Calculated properties

compound & space group & functional & remark & result \\
\hline
Ca$_3$BeN$_2$O & P4/mmm & PBEsol & - & hole conductivity effective mass (directional harmonic mean) 0.697 mₑ \\
BaB2GeO6 & R-3 & LDA & doubtful & hole conductivity effective mass (directional harmonic mean) 2.277 mₑ \\
Li$_2$ZnSnSe$_2$Te$_2$ & C2 & PBEsol & - & hole conductivity effective mass (directional harmonic mean) 0.458 mₑ; G$_H$ 13.14 GPa; Hill-averaged Young's modulus 34.84 GPa; isotropic Poisson ratio (VRH) 0.326; longitudinal sound speed in the polycrystalline material 3.287 km/s \\
CsClF & I4/mmm & r2SCAN & doubtful & hole conductivity effective mass (directional harmonic mean) 5.199 mₑ \\